Computed values

Calculations on the reaction O-H* + RuO4 → O-RuO3(OH)* on α-cristobalite SiO2(101) with 4.9 single silanols per nm² (1.63 nm² cell) with r2SCAN+rVV10 yield an interatomic distance across the newly formed H–O bond in the relaxed product of 0.98 Å and an interatomic distance across the newly formed Ru–O bond in the relaxed product of 2.02 Å.